- β-Si₃N₄(0001) termination carrying 6.0 NH₂ + 6.0 NH per nm², N atom (in AlClH2N; bonded to 2 H and Al; accepting an H bond from N, donating an H bond to N) of the adsorbed product of the step N-AlMeCl* + NH3 → N-AlCl(NH2)* + CH4 (earlier: AlMe2Cl monomer binds at N-H and loses Me as CH4), coverage 0.67 per nm²: PBEsol ΔSCF on r2SCAN+rVV10 geometries (remark: its lab check passed, but had no case like this; the product may have lower forms) binding energy Eb of the nitrogen 1s level with respect to the vacuum level of the surface without adsorbates (calibrated to one measured line) 401.04 eV, binding energy offset of the nitrogen 1s photoemission peak from the substrate's own peak 0.49 eV
- α-cristobalite SiO2(101) with 4.9 F per nm², N atom (bonded to 2 C and Si, and to Si of the surface) of intact adsorbed SiMe3(NMe2), coverage 0.61 per nm²: r2SCAN ΔSCF on r2SCAN+rVV10 geometries (remark: its lab check passed, but had no case like this) binding energy Eb of the nitrogen 1s level with respect to the vacuum level of the surface without adsorbates (calibrated to one measured line) 405.80 eV